crystal & space group & case & functional & result \\
\hline
CoNi2Sn4 & C2/m & (110) surface, 3.8 Å film & hybrid DFT (HSE06) & calculated band gap 0.00 eV \\
Zn2GeSe4 & #122 & - & DFT-PBEsol & hole mass (harmonic mean over directions) 0.973 m_e \\
PdSe & #84 & C_Se defect, site fraction 1/16 & DFT (r2SCAN) & substitution energy 3.91 eV \\
AlCoFe4 & - & (110) film, thickness ≈ 8 Å & PBEsol+DMFT & calculated band gap 0.00 eV \\
Zn2NiFe & #123 & (110)-oriented surface, 5.5-Å-thick slab & DFT (LDA) & work function 4.17 eV \\
SrRuIrSi2 & I-4m2 & (100) surface, 10.4 Å film & DFT (r2SCAN) & density of states within about 0.2 eV of the Fermi level 0.494 states/eV per atom \\
Nb2Ta2CN & #156 & (11-20)-oriented surface, 9.3-Å-thick slab & DFT (r2SCAN) & surface energy 3.17 J/m2 \\
SnSi7C8 & #5 & N_C defect (site 1 of 4), site fraction 1/24 & GFN1-xTB (tight binding) & calculated widest gap near the Fermi level 1.939 eV; calculated gap between filled and empty levels 0.000 eV \\